Simulation summary

crystal; space group; case; method; result
NaInCl3; P21; temperature: 900, bands: hse06, carriers: electrons, doping: 19; r²SCAN's bands fitted to HSE06's (with spin-orbit coupling); SOC-included HSE06 gap of the input bands 3.33 eV
TiIr3Al2; P4/mmm; -; r²SCAN; magnetic moment 0.00 μB per atom
Mg2CdTe3; Cc; temperature: 300, mass of: Mg, mass: 112.4; Boltzmann equation in r²SCAN, with Mg's mass set to 112.4; "four-phonon contribution to the total scattering rate of heat-carrying phonons at 300 K with one element's mass modified (BTE, r2SCAN) 20.9 %; mean free path above which phonons carry half of the heat at 300 K (Boltzmann transport equation, r²SCAN, altered mass for one element) 154.7 nm; κ_L along a at 300 K (BTE, r2SCAN, one element's mass modified) 6.21 W/m·K; κ_l,b (300 K, BTE, r2SCAN, mass substitution on one element) 6.09 W/m·K; r²SCAN Boltzmann transport lattice thermal conductivity κ_lat along c at 300 K with an artificial mass for one element 6.37 W/m·K"
double perovskite Ca2InSbO6; -; -; DD-r²SCANH with spin-orbit coupling; excess of the smallest direct bandgap over the fundamental bandgap at the DD-r2SCANH level 0.07 eV